## high quartz (SiO2)
Vashishta (force field) results
energy relative to the P3221 structure: 14.11 meV/atom

## Se (space group P3121, no. 152)
B3LYP results
remark: doubtful: it includes the strain energy of another functional's geometry
energy relative to the P3221 structure: 0.20 meV/atom

## quartz-type GeO2
PET-OMat-S (machine-learned potential) results
energy relative to the P3221 structure: -0.77 meV/atom

## beta-HgS
LDA (VWN) results
remark: doubtful: it includes the strain energy of another functional's geometry
energy relative to the P3221 structure: -7.52 meV/atom